Simulation summary

Compound	Case	Functional	Minimum bond length from adsorbed-species oxygen to surface molybdenum [angstrom]	d(C–H) in the adsorbate [angstrom]	d(C–O) in the adsorbate [angstrom]	d(O–H) in the adsorbate [angstrom]
CH$_3$OH adsorbed on Mo(321) already carrying 1.2 C$_6$H$_6$ adsorbates per square nanometre	1.67 nm² cell	rev-vdW-DF2	2.27	1.10	1.45	1.00